- antifluorite lithium telluride: PBEsol (remark: without LO-TO splitting) highest optical phonon frequency at Γ 305 cm⁻¹
- antiperovskite Ti₃InC, fixed Ti₃AlC cell: LDA (remark: without LO-TO splitting) highest optical phonon frequency at Γ 724 cm⁻¹
- purple plague (AuAl₂), (110) plane strained biaxially by +1.6%: EAM (force field) (remark: without LO-TO splitting) highest optical phonon frequency at Γ 232 cm⁻¹
- Ta₃NbC₄ (P4/mmm): PBEsol (remark: without LO-TO splitting) highest optical phonon frequency at Γ 656 cm⁻¹
- BaHgO₂ (R3̄m): PBEsol (remark: without LO-TO splitting) highest optical phonon frequency at Γ 638 cm⁻¹
- HfIr₃ (Pm3̄m), +2.4% biaxial (001) strain at constant perpendicular cell length: r2SCAN (remark: without LO-TO splitting) highest optical phonon frequency at Γ 153 cm⁻¹
- WV₂ (Fd3̄m): MACE-MPA-0 (machine-learned potential) (remark: without LO-TO splitting) highest optical phonon frequency at Γ 230 cm⁻¹
- antifluorite lithium selenide: PBEsol (remark: without LO-TO splitting) highest optical phonon frequency at Γ 351 cm⁻¹